Computed values

- MgTaNbO6 [P-421m], [001] axis strained uniaxially by -1.6%: LAK computed band gap 2.99 eV
- Pt2MnSe3 [P-3m1]: DFT-PBE computed band gap 0.00 eV
- AuSn2 [I4/mmm]: DFT-PBE computed band gap 0.00 eV; vs experiment: AuSn2 (Pbca): band gap = 0 eV (a metal, no gap)
- hafnium oxysulfide [P213]: PBE0@PBE computed band gap 4.83 eV
- ScNi3 [Pm-3m], on the lattice of ScPt3: DFT (LDA) computed band gap 0.00 eV
- MgHg2ZnTe4 [Pmm2]: HSE06@PBE computed band gap 1.06 eV
- manganese(II) selenate [Cmcm], collinear AFM, moments changing sign from one (001) plane to the next: SCAN computed band gap 1.48 eV
- TiSiC2 [P3m1], under biaxial strain of +2% in the (0001) plane: GW (G0W0@PBEsol) computed band gap 1.81 eV